Simulation summary

Compound; Case; Functional; Remark; Result
hydroxylated α-cristobalite SiO2(101) (single silanols, 4.9 OH/nm²); "reaction O-TaCl4* + H → O-TaCl3* + HCl (ligand's removal by a hydrogen atom; following O-H* + TaCl5 → O-TaCl4* + HCl; the grafted Ta is bonded to one O and one OH of the surface), 1.63 nm² surface cell"; r²SCAN+rVV10; not checked against measurements; "reaction energy after byproduct desorption, relative to the separated reactants -0.73 eV; reaction energy ΔE from non-interacting reactants to adsorbed products, desorption not included -0.82 eV; energy change on desorption of the product molecule (adsorbed → gas) 0.09 eV"
reaction AlH2(Cp)* → AlH2* + (Cp)* on Al/Ir-terminated IrAl(110); -; optB88-vdW//rev-vdW-DF2; "this method puts whole depositions too far uphill; a bond is so stretched that an adsorbate may be little more than its pieces"; reaction energy for separately adsorbed reactants and products 0.17 eV
amorphous Si3N4 slab terminated by F (4.3 per nm²) and NH (4.3 per nm²); reaction N-H* + MoF6 → N-MoF5* + HF, 1.16 nm² surface unit cell; optB88-vdW//r²SCAN+rVV10; "not checked against measurements; its edge-sharing tetrahedra may be unusually reactive; one patch of a glass that a learned potential made; the slab has a lower form"; "E(adsorbed products) − E(separated reactants) -0.43 eV; net reaction energy with reactants and products at infinite separation -0.03 eV; energy cost of desorbing the volatile by-product 0.41 eV"
Si(100)-(2×1) slab fully H-capped at the dimers, one H per dimer atom; etch step (*Si)2(*SiH)SiF + HF(g) + HF(g) → (*Si)2SiF2 + *SiH2 + HF(g) (HF breaking the Si-Si dimer bond, with a second HF as the proton's relay), surface unit cell of 1.18 nm²; ωB97M-V//r²SCAN+rVV10; "not checked against measurements; other bonds change too"; final-state energy before desorption, relative to the separated reactants 0.06 eV
amorphous HfO2 film surface with an areal OH density of 6.7/nm²; reaction O-H* + MoCl5 → O-MoCl4* + HCl, 1.19 nm² surface unit cell; r²SCAN+rVV10; "not checked against measurements; one patch of a glass that a learned potential made"; annealed-surface reaction energy, separated reactants to separated products -2.19 eV
otherwise unpassivated Si(001)-(2×1) with Ge in the topmost layer; "reaction SiH2CH3* → SiH2* + CH3* (decomposition of an adsorbed fragment; the group's CH3 moves to a surface Ge atom that is two bonds from its site, and its Si atom bonds to a surface Ge atom that is two bonds from its site) at the two atoms of one dimer (Ge-SiH2CH3 and Ge-H), surface cell area 2.36 nm²"; HSE06-D3(BJ)//r²SCAN+rVV10; not checked against measurements; reaction energy to the product, at the best site found -0.14 eV
clean Mo(110) surface; reaction AlMe2(OiPr) → AlMe2* + OiPr* (AlMe2(OiPr) = isopropoxodimethylaluminium), 1.12 nm² surface unit cell; optB88-vdW//r²SCAN+rVV10; "not checked against measurements; other bonds change too"; E(adsorbed products) − E(separated reactants) -2.47 eV
hydroxylated wurtzite ZnO(0001) (5.6 bridging OH nm⁻²); "reaction O-H* + O-ZnEt* → (O)2Zn* + C2H6 (later ligand exchange; following O-H* + ZnEt2 → O-ZnEt* + C2H6; the grafted Zn is bonded to one O and one OH of the surface), surface cell area 1.08 nm²"; ωB97M-V//r²SCAN+rVV10; "not checked against measurements; may be largely strain; the polar slab has an unscreened field"; "reaction energy to the separated products 1.06 eV; ΔE(ads. products), pre-desorption reaction energy 0.80 eV; energy needed to release the adsorbed product into the gas phase 0.26 eV"
reaction cyclo[C(CH2CH3)CH2CH2CHCH]* → EtCpH* + H* on Al/Co-terminated CoAl(110); EtCpH: 1-ethylcyclopentadiene; rev-vdW-DF2; not checked against measurements; reaction energy for separately adsorbed reactants and products -0.67 eV
bare Ru(0001); "reaction BuPO3H2 → O2P(OH)Bu* + H* (by O-H scission; BuPO3H2 = butylphosphonic acid), 1.01 nm² cell"; RPBE//r²SCAN+rVV10; not checked against measurements; E(adsorbed products) − E(separated reactants) -0.70 eV
SiI3CH2CHCH2* -> SiI2CH2CHCH2* + I* on RhSi(011) with the MnP structure, Si-terminated, in the b < a < c setting; -; RPBE//rev-vdW-DF2; not checked against measurements; reaction energy for separately adsorbed reactants and products -1.04 eV
vitreous Ta2O5; reaction Ta-O + HF → Ta-F + H-O of one molecule with one Ta-O bond, scission of a representative 2.07 Å bond, with 6 O around the attacked tantalum and 3 Ta around the leaving oxygen, whose other bonds lie 106° and 106° from it; PBE0-D3(BJ) on r²SCAN+rVV10 geometries; "the same calculation in r2SCAN+rVV10 missed its lab check on reaction energies; a learned potential made the glass; other bonds change too; the search is unsure in glasses with a metal; the attacked bond doesn't fully break"; overall reaction energy from the free gas molecule and guest-free glass to the product (negative if downhill) 0.79 eV